Calculated properties

otherwise clean (10-10) surface of β-Si3N4 at an adsorbed HCl coverage of 4.5 nm⁻², removal of one surface atom as NH3(g), periodic surface cell, 1.32 nm² in area
functional: rev-vdW-DF2//r2SCAN+rVV10
remark: not checked against measurements; a rebuilt layer, which a real surface needn't reach; an upper bound
E_removal (easiest site found, any ligands from the surface): 6.41 eV